First-principles data

- MoNi3 (space group P63/mmc): HSEsol calculated band gap 0.00 eV
- TaTiSi2 (space group Amm2), with the lattice vectors of ZrTiSi2: hybrid DFT (HSE06) calculated band gap 0.00 eV
- PdNi3Si2 (space group P4mm): hybrid DFT (HSE06) formation energy -0.63 eV per atom
- ordered AlAs0.5Sb0.5 (space group R3m): PBEsol on HSE06 bands + spin-orbit coupling hole mobility at 300 K (in the basal plane) 900.5 cm²/(V s), hole mobility at 300 K (along c) 140.6 cm²/(V s), hole mobility at 300 K (along the stress) 140.6 cm²/(V s), hole mobility at 300 K (across the stress, on average) 900.5 cm²/(V s)
- Sc3GaN (space group Pm-3m): SevenNet-0 (machine-learned potential) lowest optical phonon at the zone centre (negative if imaginary) 113.8 cm⁻¹
- ordered In0.25Ga0.75As (space group Amm2): DFT (r2SCAN) lowest optical phonon at the zone centre (negative if imaginary) 48.75 cm⁻¹, mean lattice thermal conductivity at 300 K 21.66 W/(m K), mean lattice thermal conductivity at 300 K with a single isotope of each element 21.89 W/(m K)
- ordered Mg0.25Hg0.25Zn0.25Cd0.25Te (space group Cm): DFT (PBEsol) formation energy -0.42 eV per atom
- NaAl2BiO6 (space group R3): HISS calculated smallest direct gap 2.879 eV
- MgNbIrNi (space group F-43m): DFT (r2SCAN) lattice constant a 6.189 Å, density 10.31 g/cm³, mean distance to the nearest neighbour 2.680 Å
- Y2ZrP3 (space group I4/mmm): DFT (r2SCAN) lowest optical phonon at the zone centre (negative if imaginary) 106.4 cm⁻¹
- ordered Hg0.4Zn0.6S0.2Se0.8 (space group R3m), biaxial ε∥ = +3.6%, (11-20) plane: PET-OMAD-S (machine-learned potential) lowest optical phonon at the zone centre (negative if imaginary) 15.73 cm⁻¹
- Li2O (space group Pnma): HSE06+BSE binding energy of the lowest direct exciton 1.292 eV, energy of the lowest bright exciton 6.143 eV, refractive index at 589 nm with excitons 1.819 [experiment: Li2O (Fm-3m): refractive index = 1.644 (at 589.3 nm, 293 K)]